| Formula | Symmetry | Case | Theory | Remark | Result |
|---|---|---|---|---|---|
| In₃AsO₄ | P6₃, No. 173 | - | r2SCAN | - | direction-averaged hole mass mh (harmonic mean) 0.665 m_0; polycrystalline shear modulus in the Voigt-Reuss-Hill approximation 12.52 GPa; VRH Young's modulus 29.35 GPa; single-crystal elastic constant C11 24.40 GPa; single-crystal elastic constant C12 5.22 GPa |
| Sb₃GaS₄Te₂ | Cm, No. 8 | - | rVV10 | doubtful | direction-averaged hole mass mh (harmonic mean) 0.385 m_0 |
| Ca2MgSe3 | P-3m1 | - | r2SCAN | - | direction-averaged hole mass mh (harmonic mean) 0.448 m_0; polycrystalline shear modulus in the Voigt-Reuss-Hill approximation 36.07 GPa; VRH Young's modulus 89.18 GPa; single-crystal elastic constant C11 100.9 GPa; single-crystal elastic constant C12 33.45 GPa |
| Au₃AlGa₂O₆ | C2/m, No. 12 | - | HISS | doubtful | direction-averaged hole mass mh (harmonic mean) 0.342 m_0 |
| CaPbCdO₂Br₂ | Cm, No. 8 | - | vdW-DF-C09 | doubtful | direction-averaged hole mass mh (harmonic mean) 0.811 m_0 |
| MgGeSbAsO₈ | Cm, No. 8 | - | r2SCAN | doubtful | direction-averaged hole mass mh (harmonic mean) 1.714 m_0 |
| Hf₂HgI₂Br₂ | C2/m, No. 12 | - | PBEsol | doubtful | direction-averaged hole mass mh (harmonic mean) 0.888 m_0 |
| Bi₂ScAlO₆ | R3, No. 146 | - | PBEsol | doubtful | direction-averaged hole mass mh (harmonic mean) 1.966 m_0 |
| KTlPb2Br6 | R3 | - | AM05 | - | direction-averaged hole mass mh (harmonic mean) 0.411 m_0 |
| Al5N2P2As | Imm2 | - | PBEsol | doubtful | direction-averaged hole mass mh (harmonic mean) 0.484 m_0 |
| Ti₂Sn₃C₅ | R3m, No. 160 | - | PBEsol | - | direction-averaged hole mass mh (harmonic mean) 0.431 m_0; polycrystalline shear modulus in the Voigt-Reuss-Hill approximation 65.34 GPa; VRH Young's modulus 170.7 GPa; single-crystal elastic constant C11 256.9 GPa; single-crystal elastic constant C12 116.6 GPa |
| NaRbBi₂Te₄ | C2, No. 5 | - | r2SCAN+D3(BJ)-ATM | - | direction-averaged hole mass mh (harmonic mean) 2.027 m_0 |
| Ag₂ZnZrTe₄ | I4̄, No. 82 | - | N12 | - | direction-averaged hole mass mh (harmonic mean) 0.515 m_0 |
| LiSiNO | R3m, No. 160 | - | PBEsol | doubtful | direction-averaged hole mass mh (harmonic mean) 1.758 m_0 |
| KInMo2O8 | P-3m1 | - | PBEsol | doubtful | direction-averaged hole mass mh (harmonic mean) 2.877 m_0 |
| Ag2CdSiO4 | I-42m | - | r2SCAN+rVV10 | doubtful | direction-averaged hole mass mh (harmonic mean) 1.794 m_0 |
| Pb3S2Se | Immm | - | rSCAN | doubtful | direction-averaged hole mass mh (harmonic mean) 0.139 m_0 |
| rock-salt NaBr | Fm-3m | +2% uniaxial strain along [110], other dimensions held | LDA+SOC | - | direction-averaged hole mass mh (harmonic mean) 0.950 m_0 |
| In₃AlSe₆ | Cm, No. 8 | - | r2SCAN+D4 | - | direction-averaged hole mass mh (harmonic mean) 0.813 m_0 |
| Na2Al2S3Se | C2 | - | MGGAC | - | direction-averaged hole mass mh (harmonic mean) 1.860 m_0 |
| Ag₂ZnI₄ | P4̄2m, No. 111 | - | GFN1-xTB (tight binding) | - | direction-averaged hole mass mh (harmonic mean) 0.898 m_0; polycrystalline shear modulus in the Voigt-Reuss-Hill approximation 7.09 GPa; VRH Young's modulus 18.46 GPa; single-crystal elastic constant C11 21.22 GPa; single-crystal elastic constant C12 10.79 GPa |
| Li₂InYSe₄ | P2/m, No. 10 | - | MGGAC | - | direction-averaged hole mass mh (harmonic mean) 0.646 m_0 |
| CsTlSe | P4/nmm, No. 129 | - | MS-B86bl | - | direction-averaged hole mass mh (harmonic mean) 1.624 m_0 |
| ZnSc₂SnN₄ | I4̄, No. 82 | - | mBJ | doubtful | direction-averaged hole mass mh (harmonic mean) 2.748 m_0 |